## GaAl<sub>3</sub>AsSb<sub>3</sub> (P3m1)
PBEsol results
wavenumber of the lowest-lying optical phonon at the Brillouin zone centre (negative if imaginary): 39.40 cm^-1

## SrCaMgAsSb (Cmc2<sub>1</sub>)
PBEsol results
wavenumber of the lowest-lying optical phonon at the Brillouin zone centre (negative if imaginary): 56.28 cm^-1

## TiMoVO6 (P42nm)
MACE-MPA-0 (machine-learned potential) results
remark: doubtful: it relaxed to a cell whose proportions differ from the given one's by over 8%
wavenumber of the lowest-lying optical phonon at the Brillouin zone centre (negative if imaginary): 62.49 cm^-1

## NbPd (P4/mmm)
PET-MAD-S 1.6 (machine-learned potential) results
wavenumber of the lowest-lying optical phonon at the Brillouin zone centre (negative if imaginary): 149.5 cm^-1

## Sc<sub>2</sub>MnRh<sub>3</sub> (P-3m1)
PBEsol results
wavenumber of the lowest-lying optical phonon at the Brillouin zone centre (negative if imaginary): 139.5 cm^-1

## SrCaSn (F-43m)
PET-OMAD-S (machine-learned potential) results
wavenumber of the lowest-lying optical phonon at the Brillouin zone centre (negative if imaginary): 119.3 cm^-1

## SrScIn (P4/nmm)
PBEsol results
wavenumber of the lowest-lying optical phonon at the Brillouin zone centre (negative if imaginary): 83.07 cm^-1

## AgMnSe<sub>2</sub> (R3m)
r2SCAN results
remark: not the ground state
wavenumber of the lowest-lying optical phonon at the Brillouin zone centre (negative if imaginary): 43.04 cm^-1